Calculated properties

LiNbS3 in R3c (ε_biax = -4.5% in the (0001) plane, all other strains zero) was studied in PBE0@PBE, where its calculated band-gap energy equals 2.06 eV.

Within PBE, CoAu2Ag in Pmm2 (+1.5% biaxial strain in the (001) plane) is found to have a total magnetic moment per atom of 0.44 μB per atom.